First-principles data

monoclinic HfO2 (P21/c), interstitial N, net spin 0 μB at charge +1 and 1 μB at charge 0, in a metastable form at charge 0 | DD-r2SCAN (remark: depends on the cell's size; from an extrapolated curve; such values missed their lab check) | relaxation energy in charge state 0, from the equilibrium geometry of charge state +1: 0.79 eV | Huang–Rhys factor in charge state 0, starting from the geometry of charge state +1: 20
beta-Si₃N₄, O interstitial, total magnetization (μB): 1 for q = -1, 0 for q = -2 | HISS (remark: one charge is never the lowest (negative U); such values missed their lab check) | relaxation energy in charge state -1, from the equilibrium geometry of charge state -2: 1.33 eV | relaxation energy in charge state -2, from the equilibrium geometry of charge state -1: 2.29 eV
wurtzite GaN (#186), Ga vacancy next to a H interstitial, total magnetization (μB): 1 for q = +1, 2 for q = 0 | HISS (remark: the spin is unsure; may be a broken-symmetry spin state; such values missed their lab check) | relaxation energy in charge state +1, from the equilibrium geometry of charge state 0: 0.75 eV | Huang–Rhys factor in charge state +1, starting from the geometry of charge state 0: 19 | 1D effective phonon energy ħΩ, charge +1, +1/0 CCD: 36 meV | relaxation energy in charge state 0, from the equilibrium geometry of charge state +1: 0.72 eV | Huang–Rhys factor in charge state 0, starting from the geometry of charge state +1: 18 | 1D effective phonon energy ħΩ, charge 0, +1/0 CCD: 36 meV
zinc blende GaAs, Si dopant on a Ga site next to an As vacancy, total magnetization (μB): 0 for q = 0, 1 for q = -1 | DD-r2SCAN (remark: the same atoms are lower as another defect; such values missed their lab check) | relaxation energy in charge state 0, from the equilibrium geometry of charge state -1: 0.34 eV | Huang–Rhys factor in charge state 0, starting from the geometry of charge state -1: 29 | 1D effective phonon energy ħΩ, charge 0, 0/-1 CCD: 11 meV | relaxation energy in charge state -1, from the equilibrium geometry of charge state 0: 0.51 eV | Huang–Rhys factor in charge state -1, starting from the geometry of charge state 0: 41 | 1D effective phonon energy ħΩ, charge -1, 0/-1 CCD: 12 meV
alpha-quartz SiO2 (P3221), Os on Si's site, net spin 3 μB at charge -1 and 2 μB at charge -2, in a metastable form at charge -2 | HSE06 hybrid DFT (remark: such values missed their lab check) | relaxation energy in charge state -1, from the equilibrium geometry of charge state -2: 1.25 eV | Huang–Rhys factor in charge state -1, starting from the geometry of charge state -2: 39 | 1D effective phonon energy ħΩ, charge -1, -1/-2 CCD: 25 meV | relaxation energy in charge state -2, from the equilibrium geometry of charge state -1: 1.07 eV | Huang–Rhys factor in charge state -2, starting from the geometry of charge state -1: 33 | 1D effective phonon energy ħΩ, charge -2, -1/-2 CCD: 25 meV
CuAu-I ordered InGaAs₂ (#115), In vacancy, total magnetization (μB): 2 for q = -1, 1 for q = -2 | HSE06 hybrid DFT (remark: such values missed their lab check) | relaxation energy in charge state -1, from the equilibrium geometry of charge state -2: 0.14 eV | Huang–Rhys factor in charge state -1, starting from the geometry of charge state -2: 13 | 1D effective phonon energy ħΩ, charge -1, -1/-2 CCD: 10 meV | relaxation energy in charge state -2, from the equilibrium geometry of charge state -1: 0.17 eV | Huang–Rhys factor in charge state -2, starting from the geometry of charge state -1: 15 | 1D effective phonon energy ħΩ, charge -2, -1/-2 CCD: 11 meV
4H-SiC (#186), O dopant on a C site next to a Si vacancy, hexagonal C site plus cubic (k) Si site, M(q = -1) = 1 μ_B, M(q = -2) = 0 μ_B | HSE06 hybrid DFT (remark: such values missed their lab check) | relaxation energy in charge state -1, from the equilibrium geometry of charge state -2: 0.35 eV | Huang–Rhys factor in charge state -1, starting from the geometry of charge state -2: 4.9 | 1D effective phonon energy ħΩ, charge -1, -1/-2 CCD: 64 meV | relaxation energy in charge state -2, from the equilibrium geometry of charge state -1: 0.40 eV | Huang–Rhys factor in charge state -2, starting from the geometry of charge state -1: 5.2 | 1D effective phonon energy ħΩ, charge -2, -1/-2 CCD: 69 meV
monoclinic HfZrO₄ (#7), Mg dopant on a Hf site, total magnetic moment 1 μB for q = +1 and 0 μB for q = 0, metastable configuration at q = 0 | HISS (remark: the same atoms are lower as another defect; such values missed their lab check) | relaxation energy in charge state +1, from the equilibrium geometry of charge state 0: 1.55 eV | Huang–Rhys factor in charge state +1, starting from the geometry of charge state 0: 39 | 1D effective phonon energy ħΩ, charge +1, +1/0 CCD: 35 meV | relaxation energy in charge state 0, from the equilibrium geometry of charge state +1: 1.67 eV | Huang–Rhys factor in charge state 0, starting from the geometry of charge state +1: 39 | 1D effective phonon energy ħΩ, charge 0, +1/0 CCD: 39 meV
zinc blende InP, Ga dopant on a P site, total magnetization (μB): 1 for q = -1, 0 for q = -2 | r2SCAN meta-GGA (remark: such values missed their lab check) | relaxation energy in charge state -1, from the equilibrium geometry of charge state -2: 0.20 eV | Huang–Rhys factor in charge state -1, starting from the geometry of charge state -2: 15 | 1D effective phonon energy ħΩ, charge -1, -1/-2 CCD: 12 meV | relaxation energy in charge state -2, from the equilibrium geometry of charge state -1: 0.22 eV | Huang–Rhys factor in charge state -2, starting from the geometry of charge state -1: 16 | 1D effective phonon energy ħΩ, charge -2, -1/-2 CCD: 13 meV
baddeleyite (ZrO₂), S dopant on an O site, O site type: 3 × Zr at mean 2.09 Å, spin polarization 0 μB at q = +2 and 1 μB at q = +1 | HSE06 hybrid DFT (remark: it has rearranged away from the named sites; one charge is never the lowest (negative U); such values missed their lab check) | relaxation energy in charge state +2, from the equilibrium geometry of charge state +1: 2.41 eV | Huang–Rhys factor in charge state +2, starting from the geometry of charge state +1: 41 | 1D effective phonon energy ħΩ, charge +2, +2/+1 CCD: 56 meV | relaxation energy in charge state +1, from the equilibrium geometry of charge state +2: 1.99 eV | Huang–Rhys factor in charge state +1, starting from the geometry of charge state +2: 62 | 1D effective phonon energy ħΩ, charge +1, +2/+1 CCD: 29 meV
diamond cubic Si (#227), Cd interstitial, total magnetic moment 1 μB for q = +1 and 0 μB for q = 0, metastable configuration at q = 0 | HSE06 hybrid DFT (remark: one charge is never the lowest (negative U); such values missed their lab check) | relaxation energy in charge state +1, from the equilibrium geometry of charge state 0: 0.01 eV | Huang–Rhys factor in charge state +1, starting from the geometry of charge state 0: 0.24 | 1D effective phonon energy ħΩ, charge +1, +1/0 CCD: 32 meV | relaxation energy in charge state 0, from the equilibrium geometry of charge state +1: 0.01 eV | Huang–Rhys factor in charge state 0, starting from the geometry of charge state +1: 0.24 | 1D effective phonon energy ħΩ, charge 0, +1/0 CCD: 31 meV
cubic diamond (C), substitutional Os, total magnetization (μB): 0 for q = 0, 1 for q = -1 | HISS (remark: such values missed their lab check) | relaxation energy in charge state 0, from the equilibrium geometry of charge state -1: 0.37 eV | Huang–Rhys factor in charge state 0, starting from the geometry of charge state -1: 13 | 1D effective phonon energy ħΩ, charge 0, 0/-1 CCD: 29 meV | relaxation energy in charge state -1, from the equilibrium geometry of charge state 0: 0.28 eV | Huang–Rhys factor in charge state -1, starting from the geometry of charge state 0: 11 | 1D effective phonon energy ħΩ, charge -1, 0/-1 CCD: 24 meV
α-Al₂O₃ (#167), Au interstitial, total magnetization (μB): 1 for q = 0, 0 for q = -1 | r2SCAN meta-GGA (remark: one charge is never the lowest (negative U); such values missed their lab check) | relaxation energy in charge state 0, from the equilibrium geometry of charge state -1: 1.60 eV | Huang–Rhys factor in charge state 0, starting from the geometry of charge state -1: 54 | 1D effective phonon energy ħΩ, charge 0, 0/-1 CCD: 24 meV | relaxation energy in charge state -1, from the equilibrium geometry of charge state 0: 1.37 eV | Huang–Rhys factor in charge state -1, starting from the geometry of charge state 0: 33 | 1D effective phonon energy ħΩ, charge -1, 0/-1 CCD: 34 meV
cubic MgO (#225), S dopant on an O site, total magnetization (μB): 1 for q = +1, 0 for q = 0 | HISS (remark: such values missed their lab check) | relaxation energy in charge state +1, from the equilibrium geometry of charge state 0: 1.03 eV | Huang–Rhys factor in charge state +1, starting from the geometry of charge state 0: 16 | 1D effective phonon energy ħΩ, charge +1, +1/0 CCD: 55 meV | relaxation energy in charge state 0, from the equilibrium geometry of charge state +1: 1.16 eV | Huang–Rhys factor in charge state 0, starting from the geometry of charge state +1: 17 | 1D effective phonon energy ħΩ, charge 0, +1/0 CCD: 60 meV
monoclinic Ga₂O₃, Te dopant on an O site, O site type: 3 × Ga at mean 1.91 Å, spin polarization 1 μB at q = +1 and 0 μB at q = 0 | r2SCAN meta-GGA (remark: one charge is never the lowest (negative U); such values missed their lab check) | relaxation energy in charge state +1, from the equilibrium geometry of charge state 0: 0.87 eV | Huang–Rhys factor in charge state +1, starting from the geometry of charge state 0: 35 | 1D effective phonon energy ħΩ, charge +1, +1/0 CCD: 19 meV | relaxation energy in charge state 0, from the equilibrium geometry of charge state +1: 0.99 eV | Huang–Rhys factor in charge state 0, starting from the geometry of charge state +1: 37 | 1D effective phonon energy ħΩ, charge 0, +1/0 CCD: 21 meV
Ge-I, Ga–vacancy pair, total magnetization (μB): 0 for q = -1, 1 for q = -2 | HISS (remark: the spin is unsure; such values missed their lab check) | relaxation energy in charge state -1, from the equilibrium geometry of charge state -2: 0.07 eV | Huang–Rhys factor in charge state -1, starting from the geometry of charge state -2: 6.8 | 1D effective phonon energy ħΩ, charge -1, -1/-2 CCD: 10 meV | relaxation energy in charge state -2, from the equilibrium geometry of charge state -1: 0.10 eV | Huang–Rhys factor in charge state -2, starting from the geometry of charge state -1: 8.8 | 1D effective phonon energy ħΩ, charge -2, -1/-2 CCD: 11 meV
wurtzite ZnO, Rh dopant on a Zn site, total magnetization (μB): 2 for q = +1, 3 for q = 0 | HISS (remark: a lower electronic state was found; such values missed their lab check) | relaxation energy in charge state +1, from the equilibrium geometry of charge state 0: 1.45 eV | relaxation energy in charge state 0, from the equilibrium geometry of charge state +1: 2.37 eV